Computed values

## rock salt CaSe (Fm-3m), biaxially strained by -2% in the (001) plane
TASK results
remark: doubtful
effective mass of electrons: 0.39 mₑ

## calcite CaCO3 (R-3c)
rSCAN results
effective mass of electrons: 1.90 mₑ

## HgMg2SSe2 (I-4m2)
PBEsol+D3 results
effective mass of electrons: 0.14 mₑ

## CsO3Cl (R3m), same cell size and shape as RbO3Cl
PBEsol results
effective mass of electrons: 1.29 mₑ

## zinc-blende CdTe (F-43m), +1% biaxial strain in the (001) plane
RPBE results
effective mass of electrons: 0.07 mₑ
experimental value: unstrained CdTe (F-43m): electron mass 0.096 m_e (298 K, density-of-states)

## LiO3Br (R3m)
PBE+D3(BJ) results
effective mass of electrons: 0.87 mₑ

## CsI (Fm-3m)
PBEsol results
effective mass of electrons: 0.33 mₑ
experimental value: CsI (CsCl type, Pm-3m): electron mass 0.42 m_e (band mass, not polaron mass)

## Ca4Se3O (Pm-3m)
PBEsol results
effective mass of electrons: 0.38 mₑ

## rock salt NaBr
PBE results
effective mass of electrons: 0.32 mₑ

## Ba4S3O (Pm-3m)
LDA results
effective mass of electrons: 0.41 mₑ

## SnSiO4 (I-4)
PBEsol results
effective mass of electrons: 0.60 mₑ

## beta-Cu2BaS2
PBEsol results
effective mass of electrons: 0.18 mₑ